compound  theory  volume [Å3/atom]
gamma TiAl  r2SCAN  16.1